bare diamond(100), with symmetric dimers (2×1), S atom (in C2H5S; bonded to C, and to C of the surface) of reacted EtSH (split into C2H5S (on C) and H (on C)), coverage 0.99 per nm² by r2SCAN on r2SCAN+rVV10 geometries (remark: other products may be lower) => atoms-in-molecules (AIM) charge on S in the ground state 0.02 e, final-state partial charge on S from Bader analysis, including the charge of the core hole 0.01 e, gain in QTAIM electron population of the adsorbate due to the core hole (exaggerates the charge transfer) 0.59
TiSi2 (Fddd), interstitial S, another low site, S takes a site of Si and pushes that atom out, S next to 5 Ti and 6 Si, host Si displaced off the lattice sites, 0.04 Å from the nearest ideal Si site by r2SCAN => net Bader charge of sulfur -1.15 e, Bader atomic volume of sulfur 17.4 Å^3
zinc-blende ZnS, (H_i + Ag_Zn) complex, charge 0, atom: S with 1 H at 1.37 Å and 3 Zn at 2.39 Å, 1.4 Å from the defect by r2SCAN => QTAIM atomic charge of S in the ground state -0.52 e, Bader charge difference Δq of S (defective minus pristine crystal) 0.42 e
additional S atom in a-TaN, in one cell, at the highest saddle of the easiest endless path, with nearby atoms N 1.65, Ta 2.42, Ta 2.59, Ta 2.60, Ta 2.67, Ta 2.86, Ta 3.05, Ta 3.07 Å away by r2SCAN (remark: a learned potential made the glass) => QTAIM charge on S -0.30 e, estimated partial volume per S atom 11.6 Å^3, greatest distance moved by a host atom (one of the nitrogen atoms) 2.15 Å